Computed values

Task: estimate the r²SCAN with a full core hole result for an O atom (neighbours Ga at 1.83 Å (which has 4 O), Zn at 1.88 Å (3 O), Zn at 1.95 Å (4 O)) in amorphous Ga-Zn-O with Ga:Zn = 1:1 (pristine structure from quench run 3, 1 eV line broadening, absolute energy scale set by the measured peak of ZnO) (remark: not checked against measurements; a learned potential made the glass).
Answer: oxygen K-edge photoabsorption cross section at peak 1 of 3 0.91 Mb, oxygen K-edge photoabsorption cross section at peak 2 of 3 0.96 Mb and O K-edge absorption cross section at the 3rd of 3 peaks 0.45 Mb

Task: estimate the r²SCAN with a full core hole result for an O atom (neighbours Ga at 1.91 Å (which has 5 O), In at 2.05 Å (5 O), In at 2.05 Å (5 O)) in amorphous In-Ga-Zn-O (In:Ga:Zn = 2:3:1) (pristine structure from quench run 4, 1 eV line broadening, absolute energy scale set by the measured peak of ZnO) (remark: not checked against measurements; a learned potential made the glass).
Answer: oxygen K-edge photoabsorption cross section at peak 1 of 3 0.85 Mb, oxygen K-edge photoabsorption cross section at peak 2 of 3 1.11 Mb and O K-edge absorption cross section at the 3rd of 3 peaks 0.37 Mb

Task: estimate the LAK with a full core hole on r²SCAN geometries result for an O atom (neighbours Ga at 1.83 Å (which has 4 O), In at 2.13 Å (5 O), In at 2.16 Å (5 O)) in amorphous In-Ga-Zn-O (In:Ga:Zn = 2:1:1) (pristine structure from quench run 7, 1 eV line broadening, absolute energy scale set by the measured peak of ZnO) (remark: not checked against measurements; a learned potential made the glass).
Answer: oxygen K-edge photoabsorption cross section at peak 1 of 4 1.01 Mb, oxygen K-edge photoabsorption cross section at peak 2 of 4 0.99 Mb, O K-edge absorption cross section at the 3rd of 4 peaks 0.75 Mb and σ_abs at the 4th of 4 O K-edge maxima 0.43 Mb

Q: What does r²SCAN with a full core hole give for an O atom (neighbours Ga at 1.88 Å (which has 4 O), Zn at 2.06 Å (4 O), In at 2.15 Å (6 O), In at 2.44 Å (6 O)) in amorphous In-Ga-Zn-O (In:Ga:Zn = 1:1:2) (pristine structure from quench run 5, 1 eV line broadening, absolute energy scale set by the measured peak of ZnO) (remark: not checked against measurements; a learned potential made the glass)?
A: The oxygen K-edge photoabsorption cross section at peak 1 of 2 is 1.27 Mb and the oxygen K-edge photoabsorption cross section at peak 2 of 2 is 0.90 Mb.

Task: estimate the r²SCAN with a full core hole result for an O atom (neighbours In at 2.09 Å (which has 6 O), In at 2.10 Å (5 O), In at 2.29 Å (6 O), In at 2.29 Å (5 O)) in amorphous In-Ga-Zn-O (In:Ga:Zn = 3:1:1) (pristine structure from quench run 8, 1 eV line broadening, absolute energy scale set by the measured peak of ZnO) (remark: not checked against measurements; a learned potential made the glass).
Answer: oxygen K-edge photoabsorption cross section at peak 1 of 3 1.15 Mb, oxygen K-edge photoabsorption cross section at peak 2 of 3 0.79 Mb and O K-edge absorption cross section at the 3rd of 3 peaks 0.38 Mb

Task: estimate the LAK with a full core hole on r²SCAN geometries result for an O atom (neighbours In at 2.08 Å (which has 6 O), In at 2.12 Å (6 O), In at 2.19 Å (6 O)) in amorphous In-Ga-O with In:Ga = 2:1 (pristine structure from quench run 8, 1 eV line broadening, absolute energy scale set by the measured peak of ZnO) (remark: not checked against measurements; a learned potential made the glass).
Answer: oxygen K-edge photoabsorption cross section at peak 1 of 3 1.00 Mb, oxygen K-edge photoabsorption cross section at peak 2 of 3 0.80 Mb and O K-edge absorption cross section at the 3rd of 3 peaks 0.40 Mb

Q: What does r²SCAN with a full core hole give for an O atom (neighbours Ga at 1.90 Å (which has 4 O), Zn at 2.00 Å (4 O), Zn at 2.03 Å (4 O), Zn at 2.12 Å (4 O)) in amorphous Ga-Zn oxide (Ga:Zn = 1:5) (defect-free, quenched sample 5, 1 eV broadening, energy scale calibrated to ZnO's measured peak) (remark: not checked against measurements; a learned potential made the glass)?
A: The oxygen K-edge photoabsorption cross section at peak 1 of 2 is 1.42 Mb and the oxygen K-edge photoabsorption cross section at peak 2 of 2 is 0.49 Mb.

Task: estimate the LAK with a full core hole on r²SCAN geometries result for an O atom (neighbours Ga at 1.85 Å (which has 5 O), Zn at 1.93 Å (4 O), Ga at 1.96 Å (5 O)) in amorphous In-Ga-Zn-O (In:Ga:Zn = 1:3:6) (pristine structure from quench run 5, 1 eV line broadening, absolute energy scale set by the measured peak of ZnO) (remark: not checked against measurements; a learned potential made the glass).
Answer: oxygen K-edge photoabsorption cross section at peak 1 of 4 0.78 Mb, oxygen K-edge photoabsorption cross section at peak 2 of 4 0.81 Mb, O K-edge absorption cross section at the 3rd of 4 peaks 0.82 Mb and σ_abs at the 4th of 4 O K-edge maxima 0.36 Mb

Task: estimate the r²SCAN with a full core hole result for an O atom (neighbours Zn at 1.95 Å (which has 4 O), Zn at 1.96 Å (4 O), In at 2.10 Å (5 O), Zn at 2.14 Å (4 O)) in amorphous In-Zn oxide (In:Zn = 1:3) (defect-free, quenched sample 6, 1 eV broadening, energy scale calibrated to ZnO's measured peak) (remark: not checked against measurements; a learned potential made the glass).
Answer: oxygen K-edge photoabsorption cross section at peak 1 of 3 0.89 Mb, oxygen K-edge photoabsorption cross section at peak 2 of 3 0.89 Mb and O K-edge absorption cross section at the 3rd of 3 peaks 0.64 Mb

Task: estimate the LAK with a full core hole on r²SCAN geometries result for an O atom (neighbours Ga at 1.91 Å (which has 5 O), In at 2.07 Å (5 O), In at 2.25 Å (6 O)) in amorphous In-Ga-Zn-O (In:Ga:Zn = 10:1:1) (pristine structure from quench run 6, 1 eV line broadening, absolute energy scale set by the measured peak of ZnO) (remark: not checked against measurements; a learned potential made the glass).
Answer: oxygen K-edge photoabsorption cross section at peak 1 of 2 1.03 Mb and oxygen K-edge photoabsorption cross section at peak 2 of 2 0.69 Mb

Q: What does r²SCAN with half a core hole give for an O atom (neighbours In at 2.05 Å (which has 4 O), In at 2.08 Å (5 O), In at 2.13 Å (6 O)) in InGaZnO4 (amorphous, low density, 5.24 g/cm³) (pristine structure from quench run 8, 1 eV line broadening, absolute energy scale set by the measured peak of ZnO) (remark: not checked against measurements; a learned potential made the glass)?
A: The oxygen K-edge photoabsorption cross section at peak 1 of 2 is 1.06 Mb and the oxygen K-edge photoabsorption cross section at peak 2 of 2 is 0.94 Mb.

Q: What does r²SCAN with half a core hole give for an O atom (neighbours In at 2.12 Å (which has 6 O), In at 2.13 Å (5 O), In at 2.17 Å (6 O), In at 2.17 Å (6 O)) in In2O3 in the amorphous state (pristine structure from quench run 6, 1 eV line broadening, absolute energy scale set by the measured peak of ZnO) (remark: not checked against measurements; a learned potential made the glass)?
A: The oxygen K-edge photoabsorption cross section at peak 1 of 3 is 1.26 Mb, the oxygen K-edge photoabsorption cross section at peak 2 of 3 is 0.85 Mb and the O K-edge absorption cross section at the 3rd of 3 peaks is 0.90 Mb.